Within r²SCAN, beryl (Be<sub>3</sub>Al<sub>2</sub>Si<sub>6</sub>O<sub>18</sub>) is found to have a net magnetic moment μ of 0.00 μB per atom.
ThOI<sub>2</sub> (space group R3m) was studied in optB86b-vdW, where its net magnetic moment μ equals 0.00 μB per atom.
Within r²SCAN, platinum dibismuthide (PtBi<sub>2</sub>) (space group P-3m1) is found to have a net magnetic moment μ of 0.00 μB per atom.
Within r²SCAN, B4 Co4 Dy1 (space group P4$_{2}$/nmc, tetragonal) (remark: 4f moments left out; the magnetic order is undecided) is found to have a net magnetic moment μ of 0.00 μB per atom.
Within r2SCAN+rVV10, Tl<sub>3</sub>TaS<sub>4</sub> (space group I-43m) is found to have a net magnetic moment μ of 0.00 μB per atom.
Within r²SCAN, Fe<sub>6</sub>SiP<sub>2</sub> (space group P-62m) is found to have a net magnetic moment μ of 1.37 μB per atom.
Within r2SCAN+rVV10, TlTaO<sub>3</sub> (space group Fd-3m) is found to have a net magnetic moment μ of 0.00 μB per atom.
thorium ditelluride (ThTe<sub>2</sub>) (space group P6<sub>3</sub>/m) was studied in r2SCAN+rVV10, where its net magnetic moment μ equals 0.00 μB per atom.
Cs<sub>2</sub>MgBr<sub>4</sub> (space group I4/mmm) was studied in r2SCAN+rVV10, where its net magnetic moment μ equals 0.00 μB per atom.
CaLaAgSi<sub>2</sub> (space group Cmcm) was studied in r²SCAN, where its net magnetic moment μ equals 0.00 μB per atom.
ScMo<sub>6</sub>S<sub>8</sub> (space group P-1) was studied in r²SCAN, where its net magnetic moment μ equals 0.00 μB per atom.
Within r²SCAN, Cs<sub>2</sub>CaH<sub>4</sub> (space group I4/mmm) is found to have a net magnetic moment μ of 0.00 μB per atom.